| Compound | Space group | Case | Method | Result | experiment |
|---|---|---|---|---|---|
| Mg2Pt3O8 | R-3m | - | r²SCAN | r2SCAN electronic dielectric constant 5.38 | - |
| Mg3In3Ge2 | P63/mcm | - | r²SCAN | density 5.31 g/cc; E_hull (compound itself excluded from the hull) 199 meV atom⁻¹; cohesion energy 2.51 eV per atom; DOS(EF) 0.44 per eV per atom | - |
| AlGa4Ni8Mn2Si | R-3m | - | Meep, on r2SCAN | photomask dense-line image contrast 96.0 %; reticle-induced offset in best focus between two pitches 5.5 nm | - |
| CaRhIr | Imma | spin-orbit: if heavy | Ziman's formula (on r2SCAN's electron-phonon coupling, with PBEsol's spin-orbit correction) | d ln ρe-ph/dT at T = 300 K (r2SCAN, SOC-corrected where applicable) 0.345 % per K | - |
| MgAl2SiP4 | Pmn21 | - | r²SCAN | ΔHf -0.6 eV per atom | - |
| KUS3 (potassium uranium sulfide) | Cmcm | - | r²SCAN | ΔHf -1.6 eV per atom | - |
| Ba2CuO3 (barium copper oxide) | Immm | - | Boltzmann equation in the hybrid HSE06 | proportion of κ_lat carried by interband phonon tunnelling at 300 K in HSE06 4.00 %; mode-averaged phonon linewidth normalized by frequency at 300 K with the HSE06 hybrid functional 3.3 % | - |
| Bi3YPbSi3O13 | P63 | temperature: 300 | HSE06 | largest eigenvalue of the κl tensor at 300 K (HSE06 + BTE) 1.03 W m⁻¹ K⁻¹; HSE06-BTE average κ_lat at 300 K with no isotope scattering 1.03 W m⁻¹ K⁻¹; four-phonon scattering rate normalized to the total rate for heat-carrying phonons at 300 K (BTE at the HSE06 level) 17.2 %; mean free path above which phonons carry half of the heat at 300 K (Boltzmann transport, HSE06) 12.8 nm; phonon thermal conductivity along a at 300 K from the BTE with HSE06 force constants 1.03 W m⁻¹ K⁻¹; bb component of the lattice thermal conductivity tensor at 300 K (BTE with HSE06 force constants) 1.03 W m⁻¹ K⁻¹ | - |
| hexagonal Al2BaO4 | P63 | wavelength: 160, thickness: 2000, diameter: 50, bias: 3, gap: HSE06, bands: semilocal | a photodiode's simulation (drift-diffusion, with HSE06's gap and AMSET on r2SCAN's bands) | quantum efficiency η at λ = 160 nm 100 % | - |
| Zn2Pd3O8 (zinc palladium oxide) | R-3m | ISPIN = 1 | r2SCAN+U | ΔHf -0.8 eV per atom | - |
| Si3As4O12 | C2 | gap: HSE06 | the Bethe-Salpeter equation (on r2SCAN's bands) | lowest singlet exciton binding energy from the Bethe–Salpeter equation 1.169 eV; energy separation from S1 to the first bright excitonic state 0.000 meV; E(first non-dark singlet) − E(S1) 0.000 meV; total oscillator strength of the lowest bright exciton 1.75 per nm³; lowest bright exciton oscillator strength for optimally polarised light 5.3 per nm³; E(S1) − E(T1) 614.7 meV | - |
| Zr2W2O7 (zirconium tungsten oxide) | Fd-3m | - | r2SCAN+U | ΔHf -2.8 eV per atom | - |
| ordered InGaGe0.5Si0.5As2 | Imm2 | - | r2SCAN+rVV10 | bulk modulus B0 69 GPa | - |
| In5Nb2S4 | P-3m1 | - | r²SCAN | ΔHf -0.7 eV per atom | - |
| ordered In0.25Ga0.75S | P63/mmc | - | r2SCAN+rVV10 | V/N 23 Å³ per atom | - |
| Sc3BN | Imm2 | - | r²SCAN | density 3.36 g/cc; E_hull (compound itself excluded from the hull) 237 meV atom⁻¹; cohesion energy 5.53 eV per atom; DOS(EF) 0.39 per eV per atom | - |
| Gd2Ge2O7 | P1 | - | HSE06, on the structure from r2SCAN, of the electrons alone, at long wavelengths | optical birefringence from the HSE06 hybrid functional 0.016; n (HSE06) 1.878 | Gd2Ge2O7 (phase not stated): refractive index = 1.922 |
| Sc2TeS | P63/mmc | - | r2SCAN, from the optical spectrum | intraband plasma frequency 2.16 eV | - |
| CsCu3Se3 (cesium copper selenide) | P63/mcm | (11-22) surface | r2SCAN+rVV10 | electron work function 4.7 eV | - |
| MoF3 (molybdenum fluoride) | Pm-3m | - | HSE06 | birefringence at 193 nm from the HSE06 band structure 0.000; n(193 nm, HSE06) 1.48 | - |
| HBO2 | Cc | - | HSE06 | theoretical energy gap 9.1 eV | - |
| Fe2Sr3O5Cl2 | I4/mmm | - | r2SCAN+U | G 45 GPa; Young's modulus of elasticity 112 GPa | - |
| MgZnSe2 | Pmc21 | - | HSE06 | theoretical minimum direct band gap 2.94 eV | - |
| Zn8Zr7TiN16 | Pm | - | r²SCAN | maximum longitudinal piezoelectric stress coefficient 2.19 C/m2; largest d33 over all crystal orientations 35.8 pC/N; largest g33 over all crystal orientations 153.8 mV m/N; maximum shear piezoelectric coefficient 41.6 pC/N; piezoelectric d coefficient for hydrostatic loading 9.8 pC/N; maximum thickness-mode coupling k_t² for longitudinal bulk acoustic waves 17.8 % | - |
| LaCoN (lanthanum cobalt nitride) | P42/mmc | - | r²SCAN | ΔHf -0.8 eV per atom | - |
| BaSiO3 | C2/c | - | r²SCAN | bulk modulus B0 69 GPa | - |
| GaGeSbO6 | P42nm | temperature: 300, bands: hse06, carriers: electrons, doping: 19 | phonons at Γ and the response to a field (r2SCAN) | low-frequency dielectric constant used as input to AMSET 12.3; ħω_po 75 meV | - |
| Sc3GeB | P4/mbm | - | r²SCAN | density 3.80 g/cc; cohesion energy 5.03 eV per atom; DOS(EF) 0.196 per eV per atom | - |
| vaterite CaCO3 (C2 model) | - | - | r²SCAN | ΔHf -2.4 eV per atom | CaCO3 (R-3c): formation enthalpy = -1207.6 kJ/mol (298 K) |
| HoIr3O6 | C2/m | temperature: 300 | Boltzmann equation in the hybrid HSE06 | HSE06-BTE ⟨κl⟩ at 300 K 23.09 W m⁻¹ K⁻¹; smallest principal value of the lattice thermal conductivity tensor at 300 K (HSE06) 6.38 W m⁻¹ K⁻¹; κ_lat anisotropy (most conductive over least conductive direction) at T = 300 K in HSE06 5.6; mode-averaged phonon linewidth normalized by frequency at 300 K with the HSE06 hybrid functional 0.7 %; coherence fraction κC/κL at 300 K (HSE06, BTE) 1.56 % | - |
| Mn6WO12 (manganese tungsten oxide) | R-3 | temperature: 300 | Boltzmann equation in r2SCAN | mean fractional phonon linewidth ⟨Γ/ω⟩ at T = 300 K from r²SCAN 8.3 % | - |
| TiGaAcSrO6 | P4/nmm | (112) surface | r²SCAN | surface energy σ 1.4 J/m² | - |